Simulation summary

## hydroxylated (101) surface of α-cristobalite SiO2, 4.9 OH nm⁻², all single silanols, reaction O-Ni(C5H5)* + H2 → O-NiH* + CpH (co-reactant's ligand exchange; following O-H* + NiCp2 → O-Ni(C5H5)* + CpH; the grafted Ni is bonded to one O of the surface), 1.63 nm² supercell
r2SCAN+rVV10 results
net charge of the reacting Ni atom from Bader analysis of the transition state: 0.75 e